Crystal & Theory & Height of Sc above the clean surface's top atoms [Å] & Displacement of Sc from the lattice site [Å] & Distance from Sc to the nearest Cu [Å] & Bader charge of Sc [e] & Largest displacement of a host atom [Å] \\
\hline
Cu(110) with one Cu atom 3.7 Å below the surface replaced by Sc & rev-vdW-DF2 & -3.65 & 0.09 & 2.60 & 1.39 & 0.19 \\